Calculated properties

ordered RuCo₄In₂.₅Ga₀.₅ (I4/mmm, tetragonal)
functional: PBEsol
density of states N(E) averaged over approximately EF ± 0.4 eV: 0.950 states/eV per atom
spin polarisation near the Fermi level: -24.68 %
max. atomic spin moment ms: 1.354 μB

Si1 Sn1 Te3 (P3̄1m, trigonal), (0001) in-plane biaxial strain of -1.5%
functional: r2SCAN+rVV10
density of states N(E) averaged over approximately EF ± 0.2 eV: 0.357 states/eV per atom
strain energy per atom: 3.348 meV/atom
direction-averaged in-plane stress σip (positive for tension): -1.198 GPa

Co1 Ru5 W2 (Amm2, orthorhombic)
functional: MACE-MPA-0 (machine-learned potential)
E_f: -0.06 eV/atom

Ge1 O8 Pb5 (P1̄, triclinic)
functional: HSE06
strong optical absorption onset E_onset at 10 μm⁻¹: 3.539 eV
reflectance R at λ = 589 nm: 17.95 %
optical constant n at 589 nm: 2.470
imaginary refractive index (589 nm): 0.000
optical constant n at 193 nm: 1.974
imaginary refractive index (193 nm): 1.457